Simulation summary

| Crystal | Space group | Case | Theory | Result |
|---|---|---|---|---|
| InAlPSb | P3m1 | Mg substituting for In, 11.1% Mg | GGA-PBE | density of states N(E) averaged over approximately EF ± 0.4 eV 0.128 states/eV per atom |
| ordered SnS₁.₅Se₀.₅ | C2/m | nanosheet, 1 layer | LDA | directionally averaged hole effective mass (harmonic mean) 0.382 m0 |